Calculations on trigonal rubidium holmium magnesium chloride (RbHoMgCl₆) (P-31c) with r2SCAN+rVV10 yield a hole mass (in the ab plane) of 5.4 m_e and a hole mass (along c) of 17 m_e.
Calculations on Na3Sc2IrO6 (C2/m) with hybrid DFT (HSE06) yield a theoretical band gap of 4.16 eV.
Calculations on tetragonal intermetallic WPt₃Zn₂ (P4/mmm) with DFT (r2SCAN) yield a states at Fermi level with spin-orbit coupling of 0.40 per eV per atom and a cohesive energy with spin-orbit coupling of 4.79 eV/atom.
Calculations on orthorhombic intermetallic Sc₆Ag₅In (Cmmm) with DFT (r2SCAN) yield a bulk modulus of 86 GPa.